| crystal | symmetry | theory | volume per atom [Å3/atom] |
|---|---|---|---|
| SnCrGe | I4mm, No. 107 | optB88-vdW | 16.9 |
| AgAuCl6 | R-3, No. 148 | CHGNet 0.3.0 (machine-learned potential) | 24.4 |